PbTa2O6 (Pmma, orthorhombic) by DFT (PBEsol) → formation energy per atom -2.55 eV/atom
Hf3S4SeTe (P3m1, trigonal) by r²SCAN-L (remark: doubtful: it includes the strain energy of another functional's geometry) → formation energy per atom -1.57 eV/atom
Ga3B5N5As3 (P3m1, trigonal) by SevenNet-l3i5 (machine-learned potential) (remark: doubtful: it includes the strain energy of another functional's geometry) → formation energy per atom 0.14 eV/atom
Cs2TlScCl6 (P4/mmm) by DFT (PBEsol) → formation energy per atom -1.77 eV/atom
Co7Sn3 (C2/m, monoclinic) by HSE06 hybrid DFT (remark: doubtful: it includes the strain energy of another functional's geometry) → formation energy per atom 0.06 eV/atom
InAl5PAs5 (Pmm2) by DFT-LDA (remark: doubtful: it includes the strain energy of another functional's geometry) → formation energy per atom -0.43 eV/atom
Hf2MoAs6 (C222, orthorhombic) by r2SCAN meta-GGA → formation energy per atom -0.33 eV/atom
TaV2Cr4Mo (Pmmm) by optB86b-vdW (remark: doubtful: it includes the strain energy of another functional's geometry) → formation energy per atom 0.01 eV/atom
W2Nb2C3 (C2/m) by SCAN (remark: doubtful: it includes the strain energy of another functional's geometry) → formation energy per atom -0.21 eV/atom
Hg6SSeTe4 (P3m1, trigonal) by PBEsol+D3 (remark: doubtful: it includes the strain energy of another functional's geometry) → formation energy per atom -0.09 eV/atom
BaSn2O5 (C2/m, monoclinic) by DFT (PBEsol) → formation energy per atom -2.04 eV/atom
AlCrRh4Ga2 (P4/mmm, tetragonal) by HSE06 hybrid DFT → formation energy per atom -0.90 eV/atom